Computed values

We ran G0W0@ωB97X-D3(BJ)//ωB97X-D3(BJ) on gaseous W(CO)4(NCMe) (name: (acetonitrile)tetracarbonyltungsten) (remark: not checked against measurements) and found that its vertical ionization energy from occupied level 13 (counted from the HOMO, degenerate levels as one) is 16.2 eV, its vertical ionization energy from occupied level 14 (counted from the HOMO, degenerate levels as one) is 16.7 eV, its vertical ionization energy from occupied level 15 (counted from the HOMO, degenerate levels as one) is 17.4 eV, its vertical ionization energy from occupied level 16 (counted from the HOMO, degenerate levels as one) is 18.4 eV, its vertical ionization energy from occupied level 17 (counted from the HOMO, degenerate levels as one) is 19.0 eV and its vertical ionization energy from occupied level 18 (counted from the HOMO, degenerate levels as one) is 19.3 eV.

When gaseous MoSF (name: fluorosulfidomolybdenum) is calculated with G0W0@ωB97X-D3(BJ)//ωB97X-D3(BJ) (remark: not checked against measurements), the vertical ionization energy from occupied level 13 (counted from the HOMO, degenerate levels as one) is 35.3 eV.

We ran G0W0@ωB97X-D3(BJ)//ωB97X-D3(BJ) on gaseous As(OEt)2 (name: diethoxoarsenic) (remark: not checked against measurements) and found that its vertical ionization energy from occupied level 13 (counted from the HOMO, degenerate levels as one) is 14.5 eV, its vertical ionization energy from occupied level 14 (counted from the HOMO, degenerate levels as one) is 14.6 eV, its vertical ionization energy from occupied level 15 (counted from the HOMO, degenerate levels as one) is 15.9 eV, its vertical ionization energy from occupied level 16 (counted from the HOMO, degenerate levels as one) is 16.5 eV, its vertical ionization energy from occupied level 17 (counted from the HOMO, degenerate levels as one) is 16.6 eV and its vertical ionization energy from occupied level 18 (counted from the HOMO, degenerate levels as one) is 18.7 eV.

We ran G0W0@ωB97X-D3(BJ)//ωB97X-D3(BJ) on gaseous Ti(NEtMe)2 (name: bis(ethylmethylamido)titanium) (remark: not checked against measurements) and found that its vertical ionization energy from occupied level 13 (counted from the HOMO, degenerate levels as one) is 14.5 eV, its vertical ionization energy from occupied level 14 (counted from the HOMO, degenerate levels as one) is 15.0 eV, its vertical ionization energy from occupied level 15 (counted from the HOMO, degenerate levels as one) is 15.4 eV, its vertical ionization energy from occupied level 16 (counted from the HOMO, degenerate levels as one) is 15.5 eV, its vertical ionization energy from occupied level 17 (counted from the HOMO, degenerate levels as one) is 16.0 eV and its vertical ionization energy from occupied level 18 (counted from the HOMO, degenerate levels as one) is 19.0 eV.

When gaseous Fe(C4H6)(CO)2 (name: (butadiene)dicarbonyliron) is calculated with G0W0@ωB97X-D3(BJ)//ωB97X-D3(BJ) (remark: not checked against measurements; a ground state's spin is unsure), the vertical ionization energy from occupied level 13 (counted from the HOMO, degenerate levels as one) is 13.1 eV, the vertical ionization energy from occupied level 14 (counted from the HOMO, degenerate levels as one) is 14.2 eV, the vertical ionization energy from occupied level 15 (counted from the HOMO, degenerate levels as one) is 14.2 eV, the vertical ionization energy from occupied level 16 (counted from the HOMO, degenerate levels as one) is 14.6 eV, the vertical ionization energy from occupied level 17 (counted from the HOMO, degenerate levels as one) is 14.8 eV and the vertical ionization energy from occupied level 18 (counted from the HOMO, degenerate levels as one) is 15.0 eV.

We ran G0W0@ωB97X-D3(BJ)//ωB97X-D3(BJ) on gaseous SiFClBr2 (name: dibromochlorofluorosilane) (remark: not checked against measurements) and found that its vertical ionization energy from occupied level 13 (counted from the HOMO, degenerate levels as one) is 25.0 eV, its vertical ionization energy from occupied level 14 (counted from the HOMO, degenerate levels as one) is 26.5 eV and its vertical ionization energy from occupied level 15 (counted from the HOMO, degenerate levels as one) is 38.1 eV.

When gaseous SiHMe(OEt)2 (name: diethoxy(methyl)silane (DEMS)) is calculated with G0W0@ωB97X-D3(BJ)//ωB97X-D3(BJ), the vertical ionization energy from occupied level 13 (counted from the HOMO, degenerate levels as one) is 16.7 eV and the vertical ionization energy from occupied level 14 (counted from the HOMO, degenerate levels as one) is 17.8 eV.

We ran G0W0@ωB97X-D3(BJ)//ωB97X-D3(BJ) on gaseous SiCl3(OMe) (name: trichloro(methoxy)silane) (remark: not checked against measurements) and found that its vertical ionization energy from occupied level 13 (counted from the HOMO, degenerate levels as one) is 23.4 eV, its vertical ionization energy from occupied level 14 (counted from the HOMO, degenerate levels as one) is 25.6 eV, its vertical ionization energy from occupied level 15 (counted from the HOMO, degenerate levels as one) is 26.5 eV and its vertical ionization energy from occupied level 16 (counted from the HOMO, degenerate levels as one) is 32.2 eV.

We ran G0W0@ωB97X-D3(BJ)//ωB97X-D3(BJ) on gaseous Ir(acac)3 (name: tris(acetylacetonato)iridium) (remark: not checked against measurements) and found that its vertical ionization energy from occupied level 13 (counted from the HOMO, degenerate levels as one) is 13.8 eV, its vertical ionization energy from occupied level 14 (counted from the HOMO, degenerate levels as one) is 14.0 eV, its vertical ionization energy from occupied level 15 (counted from the HOMO, degenerate levels as one) is 14.1 eV, its vertical ionization energy from occupied level 16 (counted from the HOMO, degenerate levels as one) is 14.3 eV, its vertical ionization energy from occupied level 17 (counted from the HOMO, degenerate levels as one) is 14.7 eV and its vertical ionization energy from occupied level 18 (counted from the HOMO, degenerate levels as one) is 15.0 eV.

We ran G0W0@ωB97X-D3(BJ)//ωB97X-D3(BJ) on gaseous Mn(OH)(hfac) (name: (hexafluoroacetylacetonato)(hydroxo)manganese) (remark: not checked against measurements) and found that its vertical ionization energy from occupied level 13 (counted from the HOMO, degenerate levels as one) is 13.3 eV, its vertical ionization energy from occupied level 14 (counted from the HOMO, degenerate levels as one) is 13.5 eV, its vertical ionization energy from occupied level 15 (counted from the HOMO, degenerate levels as one) is 14.4 eV, its vertical ionization energy from occupied level 16 (counted from the HOMO, degenerate levels as one) is 14.7 eV, its vertical ionization energy from occupied level 17 (counted from the HOMO, degenerate levels as one) is 15.2 eV and its vertical ionization energy from occupied level 18 (counted from the HOMO, degenerate levels as one) is 15.5 eV.

When gaseous CrOBr2 (name: dibromooxochromium) is calculated with G0W0@ωB97X-D3(BJ)//ωB97X-D3(BJ) (remark: not checked against measurements), the vertical ionization energy from occupied level 13 (counted from the HOMO, degenerate levels as one) is 15.1 eV, the vertical ionization energy from occupied level 14 (counted from the HOMO, degenerate levels as one) is 15.3 eV, the vertical ionization energy from occupied level 15 (counted from the HOMO, degenerate levels as one) is 24.2 eV, the vertical ionization energy from occupied level 16 (counted from the HOMO, degenerate levels as one) is 29.5 eV and the vertical ionization energy from occupied level 17 (counted from the HOMO, degenerate levels as one) is 30.3 eV.

We ran G0W0@ωB97X-D3(BJ)//ωB97X-D3(BJ) on gaseous ScH(iPr)2 (name: hydridodiisopropylscandium) (remark: not checked against measurements) and found that its vertical ionization energy from occupied level 13 (counted from the HOMO, degenerate levels as one) is 24.6 eV and its vertical ionization energy from occupied level 14 (counted from the HOMO, degenerate levels as one) is 37.4 eV.

When gaseous TiCl3(OCH2CF3) (name: trichloro(2,2,2-trifluoroethoxo)titanium) is calculated with G0W0@ωB97X-D3(BJ)//ωB97X-D3(BJ) (remark: not checked against measurements), the vertical ionization energy from occupied level 13 (counted from the HOMO, degenerate levels as one) is 17.6 eV, the vertical ionization energy from occupied level 14 (counted from the HOMO, degenerate levels as one) is 17.6 eV, the vertical ionization energy from occupied level 15 (counted from the HOMO, degenerate levels as one) is 19.8 eV, the vertical ionization energy from occupied level 16 (counted from the HOMO, degenerate levels as one) is 20.8 eV, the vertical ionization energy from occupied level 17 (counted from the HOMO, degenerate levels as one) is 23.0 eV and the vertical ionization energy from occupied level 18 (counted from the HOMO, degenerate levels as one) is 24.7 eV.

We ran G0W0@ωB97X-D3(BJ)//ωB97X-D3(BJ) on gaseous Ti(CH2Ph)Cl3 (name: (benzyl)trichlorotitanium) (remark: not checked against measurements) and found that its vertical ionization energy from occupied level 13 (counted from the HOMO, degenerate levels as one) is 14.6 eV, its vertical ionization energy from occupied level 14 (counted from the HOMO, degenerate levels as one) is 15.9 eV, its vertical ionization energy from occupied level 15 (counted from the HOMO, degenerate levels as one) is 17.3 eV, its vertical ionization energy from occupied level 16 (counted from the HOMO, degenerate levels as one) is 19.3 eV, its vertical ionization energy from occupied level 17 (counted from the HOMO, degenerate levels as one) is 20.0 eV and its vertical ionization energy from occupied level 18 (counted from the HOMO, degenerate levels as one) is 21.9 eV.

We ran G0W0@ωB97X-D3(BJ)//ωB97X-D3(BJ) on gaseous MoCl4(OMe) (name: tetrachloro(methoxo)molybdenum) (remark: not checked against measurements) and found that its vertical ionization energy from occupied level 13 (counted from the HOMO, degenerate levels as one) is 14.0 eV, its vertical ionization energy from occupied level 14 (counted from the HOMO, degenerate levels as one) is 14.4 eV, its vertical ionization energy from occupied level 15 (counted from the HOMO, degenerate levels as one) is 17.3 eV, its vertical ionization energy from occupied level 16 (counted from the HOMO, degenerate levels as one) is 17.8 eV, its vertical ionization energy from occupied level 17 (counted from the HOMO, degenerate levels as one) is 23.8 eV and its vertical ionization energy from occupied level 18 (counted from the HOMO, degenerate levels as one) is 24.3 eV.